Calculated properties

Q: What does GGA-PBE give for TiN in P6$_{3}$/mmc, no. 194?
A: The DOS within ~0.2 eV of E$_{F}$ is 0.444 states/eV per atom.

Task: estimate the HSE result for YScInN$_{3}$ in P3m1, no. 156.
Answer: calculated band gap 2.24 eV

Task: estimate the GGA-PBEsol result for BaCaNI in Pmm2, no. 25.
Answer: volume 32.5 Å^3/atom

Q: What does GGA-PBEsol give for RhAl$_{3}$ in Pm-3m, no. 221?
A: The calculated band gap is 0.00 eV.